Computed values

With r2SCAN ΔSCF, we obtain for an O atom (neighbours Ga at 1.83 Å (which has 4 O), Zn at 2.03 Å (4 O), In at 2.17 Å (5 O)) in amorphous InGaZnO4 of low density (4.75 g/cm³) (defect-free, quenched sample 7) (remark: not checked against measurements; a learned potential made the glass) an O 1s BE shift vs. mean O BE of the defect-free film of 0.06 eV.

With r²SCAN, we obtain for the W_{In} defect in ordered In0.125Al0.875N in Cm, monoclinic (chemically ordered alloy) (remark: the spin is unsure) an unpaired electron number in the q = +3 state of 0.0, an unpaired electron number in the q = +2 state of 1, an unpaired electron number in the q = +1 state of 2, an unpaired electron number in the q = 0 state of 3, an unpaired electron number in the q = -1 state of 4 and a local magnetic moment on the W atom in charge state +2, within its PAW sphere of 0.78 μ_B.